Relaxed structures from a DFT study of an O vacancy near the interface of SiO2 on Si(001)

They can include metastable forms and reference structures, such as a clean host or a free molecule. Learned potentials proposed many of the starting structures, and made any amorphous part.

A reaction's end (H7O85Si166, charge +1), relaxed in r2SCAN:
258
Lattice="12.1738 0 0 0 12.1738 0 -0.3008 0.1299 29.8115" pbc="T T T"
O 0.973 8.315 0
O 5.974 6.064 0.101
Si 9.36 11.247 0.097
O 3.818 1.373 0.214
Si 2.467 8.941 0.401
Si 2.265 0.918 0.541
O 10.422 10.094 0.48
Si 4.476 5.556 0.623
Si 11.728 7.674 0.628
Si 7.118 10.554 0.625
Si 5.295 1.91 0.7
Si 11.914 3.9 0.741
Si 7.461 6.609 0.673
Si 9.565 3.281 0.898
O 9.867 0.31 0.995
Si 2.325 10.972 1.681
Si 3.521 7.333 1.83
Si 6.117 0.064 1.927
Si 7.206 8.578 1.937
Si 10.909 9.427 1.921
Si 1.118 2.421 1.958
Si 8.415 4.957 2.04
Si 12.101 5.863 1.985
Si 4.814 3.731 2.057
Si 9.66 1.383 2.216
Si 4.178 11.54 3.15
Si 5.33 7.991 3.249
Si 0.52 10.398 3.168
Si 2.925 3.122 3.32
Si 1.768 6.623 3.264
Si 9.045 9.074 3.334
Si 7.809 0.667 3.438
Si 6.639 4.267 3.407
Si 10.252 5.536 3.394
Si 11.583 1.758 3.452
Si 3.55 1.198 4.568
Si 1.127 8.528 4.551
Si 4.753 9.782 4.638
Si 10.88 3.654 4.699
Si 2.368 4.896 4.73
Si 5.995 6.156 4.651
Si 8.444 10.939 4.677
Si -0.045 12.087 4.729
Si 7.204 2.461 4.789
Si 9.654 7.322 4.768
Si 1.786 0.581 6.026
Si 5.337 1.805 6.029
Si 11.526 7.942 6.03
Si 2.933 9.127 5.985
Si 6.597 10.341 6.021
Si 9.066 3.044 6.083
Si 0.527 4.274 6.057
Si 4.206 5.499 6.051
Si 7.804 6.708 6.07
Si 10.265 11.527 6.054
Si 9.671 1.197 7.405
Si 1.15 2.421 7.383
Si 4.78 3.643 7.396
Si 8.432 4.87 7.424
Si -0.07 6.101 7.402
Si 3.568 7.321 7.394
Si 7.206 8.53 7.423
Si 10.881 9.725 7.429
Si 2.362 10.936 7.394
Si 5.988 12.164 7.392
Si 7.828 0.599 8.746
Si 11.499 1.816 8.755
Si 2.966 3.033 8.761
Si 6.607 4.231 8.774
Si 10.274 5.481 8.762
Si 1.756 6.68 8.765
Si 5.391 7.904 8.784
Si 9.046 9.111 8.786
Si 0.534 10.357 8.768
Si 4.177 11.536 8.767
Si 3.571 1.201 10.125
Si 7.24 2.413 10.132
Si 10.899 3.646 10.121
Si 2.373 4.847 10.135
Si 5.989 6.053 10.145
Si 9.639 7.264 10.146
Si 1.127 8.509 10.102
Si 4.791 9.729 10.14
Si 8.44 10.962 10.121
Si -0.071 12.186 10.134
Si 1.747 0.607 11.51
Si 5.412 1.788 11.48
Si 9.071 3.047 11.488
Si 0.566 4.21 11.498
Si 4.176 5.443 11.537
Si 7.818 6.636 11.522
Si 11.483 7.883 11.465
Si 2.947 9.095 11.459
Si 6.621 10.353 11.49
Si 10.265 11.587 11.48
Si -0.031 6.051 12.811
Si 7.197 8.5 12.814
Si 10.831 9.718 12.782
Si 2.336 10.908 12.803
Si 9.693 1.252 12.865
Si 1.175 2.414 12.938
Si 4.822 3.587 12.871
Si 8.44 4.812 12.924
Si 3.543 7.303 12.862
Si 6.024 12.17 12.879
Si 9.002 9.148 14.149
Si 0.484 10.275 14.116
Si 7.872 0.679 14.229
Si 10.353 5.463 14.176
Si 1.742 6.642 14.247
Si 5.374 7.937 14.185
Si 4.15 11.499 14.162
Si 11.499 1.819 14.299
Si 3.066 2.929 14.299
Si 6.591 4.174 14.308
Si 9.713 7.328 15.446
Si 5.981 6.123 15.505
Si 8.412 10.986 15.518
Si -0.125 12.04 15.525
Si 2.54 4.832 15.586
Si 1.041 8.481 15.561
Si 4.783 9.731 15.585
Si 3.595 1.038 15.667
Si 10.895 3.695 15.661
Si 7.166 2.343 15.787
Si 7.93 6.566 16.693
Si 2.824 9.293 16.822
Si 6.449 10.889 16.814
Si 8.876 3.537 16.939
Si 0.712 4.21 16.884
Si 11.271 8.258 16.95
Si 10.311 11.22 16.888
Si 1.783 12.205 16.857
Si 5.55 1.008 17.029
Si 4.33 5.512 17.045
O 8.258 5.038 17.188
O 2.329 10.747 17.378
O 10.753 9.727 17.472
H 4.798 4.28 17.746
O 0.62 5.789 17.709
H 1.48 6.247 17.692
O 7.864 7.607 17.956
O 3.014 8.3 18.14
H 10.075 12.094 18.065
O 1.03 3.294 18.18
O 6.91 10.155 18.223
O 1.277 0.709 18.251
O 9.291 3.141 18.476
Si 11.61 6.653 18.683
Si 4.165 7.265 18.665
O 10.473 5.529 18.82
O 5.529 8.093 18.945
Si 7.042 8.67 18.855
Si 1.599 2.054 19.065
Si 4.618 1.336 19.22
O 3.205 2.183 19.222
Si 9.762 4.253 19.568
O 4.335 12.017 19.831
O 0.3 6.844 20.018
O 3.727 6.707 20.138
O 5.601 2.167 20.202
O 7.849 8.817 20.247
O 8.534 4.825 20.418
O 0.811 1.998 20.47
O 10.887 3.561 20.461
H 2.09 11.115 20.597
O 6.136 5.792 20.727
O 7.972 1.451 21.028
O 10.568 0.98 21.062
Si 3.437 11.421 21.074
Si 11.549 2.272 21.166
H 2.388 8.311 21.248
O 8.787 11.157 21.156
Si 4.763 6.378 21.366
Si 6.565 2.078 21.499
Si 7.34 5.013 21.479
Si 9.123 0.489 21.63
Si 0.459 7.215 21.604
Si 8.085 9.754 21.559
O 4.091 10.067 21.682
O 1.599 8.334 21.795
O 6.824 3.582 22.029
O 11.205 7.821 22.021
O 3.387 0.375 22.228
O 5.096 7.733 22.17
O 6.63 9.966 22.218
O 4.106 5.228 22.269
O 0.756 5.881 22.483
O 9.036 9.062 22.649
Si 5.202 9.299 22.569
O 5.88 1.182 22.67
O 11.759 2.694 22.706
O 7.77 5.92 22.751
O 9.066 0.645 23.24
Si 4.35 1.185 23.238
O 3.849 2.714 23.191
O 9.896 4.568 23.171
Si 10.31 8.306 23.268
Si 3.873 4.274 23.552
Si 10.987 3.57 23.829
Si 8.93 5.677 23.858
Si 1.054 5.464 24.03
O 2.427 4.647 24.143
O 9.762 7.036 24.117
O 11.236 9.216 24.235
O 4.993 9.45 24.172
O 11.316 0.272 24.449
Si 9.877 0.989 24.592
O -0.105 4.48 24.605
O 4.264 0.487 24.702
O 5.023 4.529 24.665
O 10.156 2.573 24.788
O 1.128 6.793 24.929
O 1.713 12.013 24.975
O 4.8 7.072 25.103
O 8.347 5.13 25.25
Si 5.435 8.522 25.436
O 7.061 8.508 25.597
Si 0.231 12.189 25.606
Si 3.101 0.13 25.777
Si 4.93 5.641 25.841
O 9.071 0.467 25.87
Si 11.164 9.424 25.852
O 9.576 9.446 26.13
O -0.254 10.794 26.309
Si 1.116 7.422 26.421
O 2.263 8.562 26.477
O 0.319 1.35 26.56
O 11.863 8.173 26.621
Si 8.054 9.285 26.63
O 2.915 1.425 26.742
Si 7.726 5.098 26.738
O 3.651 5.262 26.728
O 6.256 5.767 26.743
O 3.329 11.034 26.747
O 7.443 10.778 26.795
O 4.819 8.988 26.862
O 7.442 3.58 27.191
Si 8.283 12.113 27.162
Si 3.328 9.499 27.251
Si 1.557 1.951 27.462
O 1.364 6.225 27.503
O 1.735 3.573 27.611
O 7.281 1.057 27.735
O 8.719 5.907 27.734
Si 2.456 5.035 27.779
O 8.139 8.494 28.037
O 9.32 11.726 28.343
Si 7.285 2.528 28.4
Si 8.726 7.168 28.787
O 3.022 9.375 28.839
O 1.269 1.227 28.885
H -0.157 4.265 29.143
O 5.896 2.602 29.246
O 3.139 5.207 29.243
H 6.022 10.462 29.2
O 8.565 2.806 29.342
O 10.259 7.431 29.315

A reaction's end (H7O85Si166, charge +1), relaxed in r2SCAN:
258
Lattice="12.1738 0 0 0 12.1738 0 -0.3008 0.1299 29.8115" pbc="T T T"
O 0.978 8.318 0
O 5.981 6.065 0.101
Si 9.368 11.245 0.102
O 3.82 1.379 0.21
Si 2.471 8.943 0.405
Si 2.268 0.919 0.538
O 10.428 10.088 0.477
Si 4.489 5.551 0.63
Si 11.736 7.673 0.629
Si 7.124 10.558 0.625
Si 5.298 1.914 0.695
Si 11.919 3.902 0.733
Si 7.468 6.612 0.671
Si 9.57 3.28 0.89
O 9.882 0.305 1.001
Si 2.331 10.975 1.68
Si 3.527 7.334 1.826
Si 6.122 0.07 1.921
Si 7.212 8.582 1.933
Si 10.916 9.427 1.92
Si 1.124 2.426 1.951
Si 8.423 4.96 2.034
Si 12.11 5.863 1.982
Si 4.826 3.731 2.063
Si 9.669 1.387 2.213
Si 4.183 11.55 3.145
Si 5.335 7.999 3.243
Si 0.524 10.407 3.164
Si 2.929 3.131 3.315
Si 1.774 6.63 3.26
Si 9.05 9.083 3.33
Si 7.814 0.677 3.431
Si 11.59 1.77 3.447
Si 6.65 4.274 3.405
Si 10.258 5.544 3.387
Si 1.133 8.538 4.544
Si 3.555 1.209 4.562
Si 6.001 6.167 4.643
Si 4.759 9.793 4.63
Si 10.886 3.666 4.694
Si 2.373 4.906 4.724
Si 8.45 10.95 4.669
Si -0.04 12.098 4.724
Si 7.212 2.471 4.785
Si 9.661 7.332 4.76
Si 1.79 0.596 6.019
Si 5.341 1.821 6.021
Si 0.531 4.29 6.05
Si 4.211 5.515 6.042
Si 11.531 7.957 6.022
Si 2.938 9.143 5.976
Si 6.603 10.355 6.011
Si 10.269 11.543 6.047
Si 9.073 3.058 6.077
Si 7.809 6.722 6.06
Si 9.676 1.214 7.399
Si 1.154 2.439 7.373
Si 4.785 3.661 7.384
Si 8.438 4.887 7.413
Si -0.066 6.119 7.394
Si 3.574 7.339 7.382
Si 7.212 8.546 7.41
Si 10.887 9.742 7.42
Si 2.367 10.953 7.385
Si 5.993 12.18 7.38
Si 7.829 0.619 8.735
Si 11.502 1.839 8.745
Si 2.969 3.057 8.747
Si 6.611 4.254 8.759
Si 10.278 5.502 8.752
Si 1.761 6.705 8.753
Si 5.396 7.924 8.771
Si 9.05 9.129 8.773
Si 0.539 10.378 8.76
Si 4.182 11.558 8.754
Si 3.576 1.227 10.108
Si 7.237 2.436 10.116
Si 10.903 3.671 10.11
Si 2.381 4.875 10.119
Si 5.997 6.076 10.13
Si 9.641 7.287 10.136
Si 1.133 8.532 10.093
Si 4.796 9.751 10.124
Si 8.442 10.979 10.105
Si -0.067 12.21 10.122
Si 2.956 9.12 11.446
Si 1.751 0.643 11.492
Si 5.407 1.825 11.467
Si 9.066 3.072 11.466
Si 0.575 4.244 11.479
Si 4.186 5.47 11.52
Si 7.821 6.661 11.513
Si 11.486 7.905 11.454
Si 6.622 10.381 11.476
Si 10.265 11.609 11.461
Si 9.685 1.274 12.836
Si -0.023 6.079 12.801
Si 3.559 7.329 12.845
Si 7.19 8.527 12.803
Si 10.839 9.743 12.766
Si 2.349 10.943 12.778
Si 1.187 2.454 12.916
Si 4.814 3.621 12.867
Si 8.437 4.832 12.909
Si 6.019 12.203 12.855
Si 8.999 9.195 14.128
Si 0.498 10.315 14.091
Si 4.153 11.542 14.146
Si 7.856 0.722 14.202
Si 11.494 1.86 14.241
Si 10.364 5.447 14.155
Si 1.768 6.651 14.225
Si 5.377 7.965 14.191
Si 3.054 2.994 14.304
Si 6.587 4.207 14.301
Si 9.671 7.317 15.383
Si 5.971 6.146 15.515
Si 1.154 8.522 15.518
Si 8.394 11.037 15.496
Si -0.105 12.108 15.464
Si 3.604 1.089 15.642
Si 10.921 3.686 15.649
Si 2.517 4.879 15.621
Si 4.789 9.782 15.573
Si 7.162 2.378 15.778
Si 11.286 8.4 16.644
Si 7.923 6.58 16.692
Si 1.781 0.114 16.82
Si 6.447 10.926 16.815
Si 10.316 11.327 16.805
Si 8.895 3.552 16.916
Si 0.671 4.346 16.924
Si 2.86 9.381 16.863
Si 5.542 1.046 17.027
Si 4.303 5.567 17.051
O 8.298 5.064 17.177
O 10.783 9.796 17.293
O 2.306 10.83 17.37
O 0.336 5.844 17.555
H 4.785 4.346 17.762
O 7.884 7.645 17.929
H 10.103 12.132 18.034
O 1.244 0.837 18.177
O 1.028 3.441 18.24
O 3.072 8.437 18.195
O 6.886 10.166 18.216
H 11.293 7.766 18.309
O 9.283 3.131 18.454
Si 4.146 7.305 18.68
Si 11.694 6.361 18.829
Si 7.042 8.68 18.846
Si 1.58 2.146 19.05
O 10.335 5.562 19.03
O 5.555 8.061 18.969
Si 4.595 1.367 19.219
O 3.192 2.227 19.222
Si 9.672 4.188 19.626
O 4.3 12.044 19.814
O 0.431 6.555 20.11
O 5.601 2.165 20.206
O 3.705 6.738 20.154
O 7.859 8.822 20.229
O 0.791 2.011 20.456
O 10.819 3.509 20.498
O 8.394 4.655 20.453
H 2.106 11.04 20.592
O 6.067 5.74 20.791
O 10.569 0.942 21.096
O 7.978 1.487 21.064
O 8.739 11.169 21.127
Si 3.437 11.412 21.065
Si 11.54 2.244 21.185
H 2.441 8.081 21.171
Si 4.707 6.375 21.402
Si 6.536 2.049 21.523
Si 7.255 4.945 21.543
Si 8.114 9.736 21.549
Si 9.106 0.479 21.64
Si 0.537 7.059 21.664
O 4.171 10.106 21.68
O 1.708 8.156 21.79
O 11.298 7.735 22.025
O 6.719 3.536 22.133
O 3.332 0.37 22.216
O 5.069 7.727 22.196
O 4.006 5.256 22.32
O 6.692 9.883 22.286
O 5.85 1.088 22.64
O 0.774 5.752 22.583
O 9.156 9.065 22.564
Si 5.222 9.29 22.589
O 11.769 2.672 22.724
O 7.759 5.872 22.77
Si 4.326 1.15 23.221
O 3.884 2.698 23.171
O 9.926 4.563 23.18
Si 10.376 8.271 23.235
O 9.04 0.583 23.252
Si 3.863 4.246 23.58
Si 10.982 3.535 23.849
Si 8.943 5.662 23.858
Si 1.062 5.362 24.131
O 9.761 7.033 24.085
O 2.426 4.532 24.246
O 11.286 9.17 24.228
O 4.985 9.447 24.189
O 11.302 0.251 24.455
Si 9.855 0.953 24.593
O 4.245 0.462 24.688
O -0.118 4.398 24.691
O 5.028 4.519 24.674
O 10.111 2.54 24.77
O 1.141 6.717 24.989
O 1.699 11.996 24.969
O 4.803 7.061 25.115
O 8.381 5.125 25.262
Si 5.435 8.513 25.445
O 7.062 8.495 25.593
Si 0.221 12.171 25.607
Si 11.175 9.394 25.842
Si 3.088 12.283 25.769
O 9.059 0.445 25.879
Si 4.938 5.631 25.851
O 9.581 9.428 26.091
O -0.255 10.769 26.306
Si 1.119 7.394 26.459
O 2.263 8.537 26.494
O 0.313 1.333 26.561
O 11.864 8.148 26.631
Si 8.066 9.267 26.616
O 2.91 1.405 26.733
Si 7.742 5.081 26.742
O 6.273 5.753 26.742
O 3.319 11.014 26.738
O 3.664 5.262 26.75
O 7.449 10.754 26.805
O 4.822 8.977 26.873
O 7.451 3.558 27.18
Si 8.277 12.095 27.173
Si 3.329 9.485 27.256
Si 1.556 1.937 27.458
O 1.745 3.558 27.61
O 1.374 6.212 27.557
O 7.274 1.038 27.747
Si 2.468 5.017 27.799
O 8.728 5.88 27.752
O 8.166 8.474 28.02
O 9.325 11.721 28.348
Si 7.287 2.517 28.398
Si 8.739 7.154 28.788
O 3.027 9.376 28.844
O 1.271 1.216 28.883
H -0.152 4.27 29.136
O 5.896 2.607 29.24
H 6.032 10.467 29.196
O 8.566 2.798 29.34
O 3.154 5.174 29.262
O 10.271 7.421 29.317

A reaction's end (H7O85Si166, charge +1), relaxed in r2SCAN:
258
Lattice="12.1738 0 0 0 12.1738 0 -0.3008 0.1299 29.8115" pbc="T T T"
O 0.975 8.313 0.001
O 5.976 6.063 0.101
Si 9.363 11.245 0.097
O 3.819 1.372 0.212
Si 2.469 8.938 0.402
Si 2.267 0.916 0.541
O 10.426 10.092 0.479
Si 4.479 5.552 0.623
Si 11.731 7.671 0.629
Si 7.121 10.553 0.626
Si 5.297 1.909 0.697
Si 11.917 3.899 0.738
Si 7.462 6.608 0.676
Si 9.568 3.279 0.895
O 9.872 0.308 0.995
Si 2.329 10.97 1.68
Si 3.524 7.331 1.829
Si 6.12 0.065 1.925
Si 7.209 8.578 1.937
Si 10.913 9.425 1.92
Si 1.122 2.421 1.957
Si 8.419 4.956 2.039
Si 12.105 5.861 1.985
Si 4.819 3.729 2.057
Si 9.665 1.383 2.214
Si 4.181 11.541 3.148
Si 5.333 7.992 3.248
Si 0.524 10.399 3.167
Si 2.928 3.124 3.319
Si 1.772 6.624 3.264
Si 9.049 9.075 3.333
Si 7.812 0.669 3.435
Si 6.643 4.267 3.405
Si 10.255 5.537 3.392
Si 11.587 1.76 3.45
Si 1.132 8.53 4.55
Si 3.555 1.201 4.566
Si 5.999 6.157 4.648
Si 4.757 9.784 4.636
Si 10.885 3.656 4.698
Si 2.373 4.898 4.729
Si 8.449 10.941 4.674
Si -0.04 12.089 4.728
Si 7.209 2.463 4.787
Si 9.66 7.324 4.766
Si 1.791 0.585 6.024
Si 5.341 1.809 6.027
Si 4.211 5.503 6.049
Si 11.531 7.945 6.028
Si 2.938 9.13 5.983
Si 6.603 10.344 6.018
Si 9.071 3.047 6.081
Si 0.532 4.278 6.055
Si 7.809 6.71 6.066
Si 10.27 11.531 6.052
Si 9.678 1.202 7.404
Si 1.156 2.426 7.381
Si 4.786 3.647 7.394
Si 8.437 4.874 7.421
Si -0.064 6.105 7.401
Si 3.574 7.325 7.392
Si 7.211 8.533 7.417
Si 10.887 9.729 7.426
Si 2.369 10.941 7.392
Si 5.994 12.169 7.388
Si 7.833 0.607 8.743
Si 11.505 1.825 8.752
Si 2.972 3.04 8.76
Si 6.611 4.239 8.771
Si 10.28 5.485 8.759
Si 1.763 6.685 8.764
Si 5.397 7.91 8.781
Si 9.051 9.113 8.78
Si 0.541 10.363 8.765
Si 4.184 11.543 8.764
Si 3.579 1.208 10.122
Si 7.245 2.422 10.128
Si 10.906 3.654 10.121
Si 2.381 4.854 10.136
Si 5.994 6.061 10.144
Si 9.644 7.269 10.141
Si 1.136 8.516 10.1
Si 4.799 9.736 10.136
Si 8.444 10.964 10.112
Si -0.062 12.194 10.127
Si 1.754 0.618 11.505
Si 5.417 1.805 11.478
Si 9.074 3.059 11.484
Si 0.574 4.221 11.499
Si 4.183 5.453 11.538
Si 7.825 6.641 11.518
Si 11.492 7.882 11.459
Si 2.958 9.101 11.456
Si 6.628 10.362 11.487
Si 10.27 11.592 11.464
Si 9.693 1.252 12.846
Si -0.018 6.062 12.817
Si 7.2 8.505 12.81
Si 10.845 9.725 12.765
Si 2.349 10.919 12.794
Si 1.189 2.424 12.935
Si 4.825 3.599 12.876
Si 8.448 4.823 12.927
Si 3.548 7.313 12.865
Si 6.025 12.183 12.872
Si 9.022 9.149 14.13
Si 0.503 10.261 14.102
Si 7.869 0.704 14.22
Si 10.37 5.452 14.178
Si 5.383 7.942 14.187
Si 4.154 11.519 14.159
Si 11.489 1.834 14.267
Si 3.064 2.971 14.308
Si 6.598 4.189 14.312
Si 1.757 6.642 14.259
Si 9.728 7.336 15.433
Si 5.987 6.135 15.519
Si 8.376 10.979 15.486
Si -0.08 12.056 15.474
Si 2.528 4.85 15.622
Si 1.079 8.495 15.572
Si 4.787 9.747 15.572
Si 3.603 1.068 15.656
Si 10.931 3.681 15.659
Si 7.179 2.362 15.798
Si 7.946 6.582 16.684
Si 2.849 9.328 16.846
Si 6.434 10.901 16.823
Si 10.287 11.345 16.771
Si 8.911 3.557 16.933
Si 0.696 4.3 16.934
Si 11.346 8.132 16.944
Si 1.796 12.244 16.852
Si 5.551 1.026 17.032
Si 4.319 5.545 17.048
O 8.288 5.059 17.174
O 2.329 10.785 17.371
O 10.749 9.755 17.543
O 0.453 5.772 17.609
H 4.811 4.326 17.759
O 7.894 7.648 17.93
H 10.087 12.109 18.03
O 1.248 0.737 18.233
O 1.036 3.326 18.194
O 3.079 8.405 18.188
O 6.9 10.16 18.227
O 9.327 3.171 18.471
H 10.586 9.763 18.497
Si 11.678 6.542 18.672
Si 4.157 7.283 18.675
Si 7.047 8.669 18.854
O 10.375 5.634 18.966
O 5.56 8.058 18.976
Si 1.585 2.08 19.059
Si 4.61 1.338 19.225
O 3.195 2.172 19.221
Si 9.742 4.274 19.601
O 4.337 12.015 19.83
O 0.346 6.803 20.015
O 3.716 6.723 20.148
O 5.591 2.168 20.209
O 7.897 8.833 20.223
O 0.801 1.994 20.468
O 10.884 3.576 20.474
O 8.466 4.723 20.451
H 2.098 11.085 20.579
O 6.104 5.76 20.755
O 7.955 1.452 21.041
O 10.555 0.988 21.052
O 8.797 11.16 21.136
Si 3.435 11.411 21.068
Si 11.543 2.281 21.165
H 2.398 8.243 21.194
Si 4.738 6.374 21.377
Si 6.54 2.062 21.516
Si 7.295 4.974 21.515
Si 9.116 0.496 21.63
Si 0.48 7.18 21.591
Si 8.1 9.753 21.554
O 4.109 10.074 21.686
O 1.646 8.275 21.791
O 11.237 7.832 22
O 6.766 3.555 22.091
O 3.353 0.368 22.22
O 5.094 7.726 22.18
O 6.645 9.943 22.209
O 4.059 5.238 22.285
O 0.736 5.855 22.5
O 9.068 9.07 22.632
Si 5.208 9.291 22.569
O 5.854 1.135 22.66
O 11.751 2.679 22.713
O 7.751 5.899 22.765
O 9.061 0.628 23.239
Si 4.326 1.167 23.23
O 3.848 2.703 23.181
O 9.886 4.552 23.168
Si 10.335 8.298 23.25
Si 3.853 4.261 23.555
Si 10.976 3.557 23.833
Si 8.93 5.669 23.854
Si 1.04 5.441 24.044
O 9.773 7.026 24.085
O 2.405 4.608 24.16
O 11.25 9.201 24.234
O 5.008 9.448 24.173
O 11.307 0.259 24.454
Si 9.868 0.977 24.593
O -0.125 4.465 24.621
O 4.246 0.472 24.695
O 5.007 4.52 24.665
O 10.142 2.56 24.789
O 1.128 6.771 24.941
O 1.701 12.001 24.977
O 4.8 7.066 25.102
O 8.364 5.136 25.258
Si 5.437 8.514 25.436
O 7.063 8.495 25.601
Si 0.221 12.179 25.611
Si 3.089 0.117 25.777
Si 4.926 5.634 25.838
O 9.059 0.455 25.868
Si 11.164 9.41 25.851
O 9.574 9.434 26.118
O -0.262 10.783 26.314
Si 1.113 7.409 26.428
O 2.261 8.549 26.482
O 0.311 1.341 26.563
O 11.86 8.161 26.624
Si 8.055 9.275 26.629
O 2.908 1.413 26.739
Si 7.729 5.092 26.739
O 3.648 5.263 26.731
O 6.255 5.753 26.737
O 3.321 11.023 26.746
O 7.441 10.766 26.799
O 4.818 8.981 26.861
O 7.448 3.57 27.185
Si 8.277 12.104 27.165
Si 3.326 9.489 27.251
Si 1.552 1.944 27.462
O 1.36 6.216 27.516
O 1.736 3.565 27.611
O 7.277 1.049 27.74
O 8.714 5.898 27.744
Si 2.455 5.027 27.783
O 8.146 8.488 28.038
O 9.32 11.722 28.342
Si 7.286 2.523 28.398
Si 8.728 7.162 28.792
O 3.025 9.368 28.84
O 1.267 1.22 28.887
H -0.154 4.266 29.142
O 5.896 2.603 29.243
O 3.142 5.197 29.246
H 6.025 10.462 29.2
O 8.565 2.802 29.342
O 10.262 7.425 29.318
